Computed values

Task: estimate the LDA result for Ni2 Se1 Y2 (R-3m, no. 166).
Answer: net magnetic moment μ 0.00 Bohr magnetons per atom

Task: estimate the GGA-PBEsol result for the (100) Ba2 Ca3 Sr2 surface (P-1, no. 2) (t_film = 7.7 Å).
Answer: specific surface energy 0.51 J/m²

Task: estimate the r²SCAN result for a neutral Se vacancy (VSe) in Ba1 In2 S2 Se2 (Cccm, no. 66) (28-atom supercell, elemental reference states).
Answer: energy of formation 2.73 eV

Q: What does SevenNet-0+D3(BJ) (machine-learned potential) give for the (010) Hf1 O6 Pb1 Sr2 surface (P2_1/c, no. 14) (t_film = 5.9 Å)?
A: The specific surface energy is 1.17 J/m².

Task: estimate the TPSS result for a neutral Ga vacancy (VGa) (site 3 of 5) in As2 Ga5 In1 P4 (Pm, no. 6) (24-atom supercell, elemental reference states) (remark: doubtful: it includes the strain energy of another functional's geometry).
Answer: energy of formation 2.61 eV

Task: estimate the rVV10 result for a neutral Se vacancy (VSe) (site 7 of 8) in Pt1 Se8 Sn2 Ti1 (P1, no. 1) (24-atom host supercell).
Answer: mean radial displacement of the defect's first coordination shell (positive outward) 0.117 angstrom and largest atomic shift in the host crystal 0.284 angstrom

Task: estimate the SG4 result for the (11-20) surface of RaGaAs (P3m1) (10.9 Å film) (remark: doubtful: the gap is so narrow that the bands may be crossed or inverted).
Answer: theoretical band gap 0.12 eV

Q: What does HSE give for La3 O3 Sb1 (P-1, no. 2)?
A: The theoretical largest gap near E_F is 1.327 eV and the theoretical electronic gap between occupied and empty levels is 1.327 eV.

Q: What does HSE give for Ga replacing Zn (GaZn) in stannite CuZn2InS4 (I-42m, no. 121) (1 in every 8 substituted) (remark: doubtful: it includes the strain energy of another functional's geometry)?
A: The energy of substitution is 1.80 eV.

Q: What does r²SCAN give for Mg3 Zr2 (R-3m, no. 166)?
A: The lattice parameter a is 3.226 angstrom, the c-axis lattice parameter is 38.85 angstrom, the theoretical density is 3.635 g/cm^3, the mean distance to the closest neighbouring atom is 3.147 angstrom and the shortest interatomic distance is 3.075 angstrom.

Q: What does r²SCAN+SOC give for a neutral Bi vacancy (VBi) in BiP (bismuth phosphide) (P2/m, no. 10) (32-atom host supercell)?
A: The near-Fermi-level density of states (DOS, window half-width ≈ 0.4 eV) is 0.278 states/eV per atom.

Task: estimate the r²SCAN result for the (11-20) surface of AgBr3 (R-3m) (4.2 Å film).
Answer: specific surface energy 0.08 J/m²

Q: What does GGA-PBEsol give for Fe replacing Mn (FeMn) (site 1 of 3) in Ga1 Mn1 (R-3m, no. 166) (1 in every 13 substituted)?
A: The energy of substitution is -0.21 eV.

Task: estimate the LDA result for a neutral W vacancy (VW) in W1 Zn6 (Fm-3m, no. 225) (supercell size: 28 atoms, chemical potential limit: Zn-rich).
Answer: energy of formation 2.37 eV

Task: estimate the r²SCAN+D3(BJ)-ATM result for a free-standing 2D crystal of Se8 Sn1 Ta1 Zr2 (Pm, no. 6) (N = 2 layers).
Answer: near-Fermi-level density of states (DOS, window half-width ≈ 0.2 eV) 0.250 states/eV per atom

Task: estimate the LDA result for a neutral Ag-on-Cd antisite in KAgCdS2 (P2/c) (30-atom cell).
Answer: total spin moment per cell 0.991 μB and largest local magnetic moment (spin contribution) 0.182 μB

Q: What does HSE give for Cd replacing Al (CdAl) (site 3 of 3) in Al5 In2 Sb7 (I-4m2, no. 119) (1 in every 10 substituted)?
A: The theoretical largest gap near E_F is 1.230 eV and the theoretical electronic gap between occupied and empty levels is 0.000 eV.

Task: estimate the GGA-PBEsol result for the (100) Cd1 Hg2 Se1 Te2 surface (Cmc2_1, no. 36) (t_film = 13.5 Å).
Answer: specific surface energy 0.15 J/m²

Task: estimate the r²SCAN+rVV10 result for the (010) surface of VPd5 (Cmmm) (22.8 Å film) (remark: doubtful: it includes the strain energy of another functional's geometry).
Answer: specific surface energy 1.85 J/m²

Task: estimate the HISS+SOC result for the (010) Ba1 Ge1 Ni1 surface (Pnma, no. 62) (t_film = 4.2 Å) (remark: doubtful: it includes the strain energy of another functional's geometry).
Answer: specific surface energy 1.03 J/m²

Task: estimate the r²SCAN result for In replacing Mo (InMo) in majindeite (Mg2Mo3O8) (1 in every 6 substituted) (remark: doubtful: the reference from which the result counts may be unsound).
Answer: per-atom volume change ΔV/V_0 1.817 %

Task: estimate the HSE result for Ge replacing Sb (GeSb) in a sheet of Sb1 Sc1 Se3 (1 in every 4 substituted).
Answer: theoretical largest gap near E_F 1.050 eV and theoretical electronic gap between occupied and empty levels 0.000 eV

Q: What does r²SCAN+rVV10 give for a neutral Br vacancy (VBr) (6-fold site) in Br5 Na3 Tl2 (C2/m, no. 12) (30-atom host supercell)?
A: The total spin moment per cell is 1 μB and the largest local magnetic moment (spin contribution) is 0.129 μB.

Q: What does GGA-PBEsol give for Fe5 Ge1 Mn6 (Cmmm, no. 65)?
A: The theoretical band gap is 0.00 eV.

Task: estimate the HSE result for a neutral O vacancy (VO) (next to 2 Hf and 1 Ti) in Hf1 O8 Si1 Ti2 (P2/m, no. 10) (48-atom host supercell).
Answer: theoretical largest gap near E_F 2.206 eV, total spin moment per cell 0.000 μB and largest local magnetic moment (spin contribution) 0.437 μB

Task: estimate the MACE-MPA-0 (machine-learned potential) result for Br2 K1 Na3 O1 (Immm, no. 71).
Answer: E_form -1.52 eV/atom

Q: What does SCAN give for SnGe (P63/mmc)?
A: The near-Fermi-level density of states (DOS, window half-width ≈ 0.4 eV) is 0.061 states/eV per atom.

Task: estimate the r²SCAN+D3(BJ)-ATM result for Ag1 Ba1 Pd1 Zn1 (R3m, no. 160).
Answer: mean atomic volume 24.4 Å³/atom

Task: estimate the GGA-PBEsol result for Ga substituting for Ge in Li2BaGeO4 (I-42m) (12.5% Ga).
Answer: total spin moment per cell 0.998 μB and largest local magnetic moment (spin contribution) 0.131 μB

Task: estimate the r²SCAN+D3(BJ) result for P replacing Se (PSe) (next to 2 Hf and 1 Ti) in Hf3 S5 Se3 Ti1 (Cm, no. 8) (1 in every 9 substituted) (remark: doubtful).
Answer: energy of substitution 2.18 eV

Q: What does MS1 give for the (110) Cu3 S2 Tl1 surface (C2/m, no. 12) (t_film = 10.9 Å)?
A: The E_vac − E_CBM is 3.70 eV.

Task: estimate the rVV10 result for P replacing S (PS) (site 1 of 4) in S8 Sn3 Ta1 (P2/m, no. 10) (1 in every 16 substituted).
Answer: energy of substitution 1.97 eV